At the mBEEF level, KLi2SbSe2S2 (Fmm2) shows a hole mass (harmonic mean over directions) of 2.070 m_e and an energy of mixing from KLi2SbSe4 and KLi2SbS4 in the I-42m structure of 4.902 meV/atom.
According to DFT-LDA, K2HfTeO6 (Fm-3m) (remark: doubtful) has a hole mass (harmonic mean over directions) of 1.389 m_e.
At the r²SCAN level, In3GaN4 (Pm) (remark: without LO-TO splitting) shows a highest zone-center phonon of 626 cm-1.
According to GGA-PBEsol, In2Si (I4/mcm) (lattice parameters set to In2Al values) has a resistivity times mean free path, ρλ (along c) of 6.843 10⁻¹⁶ Ω m².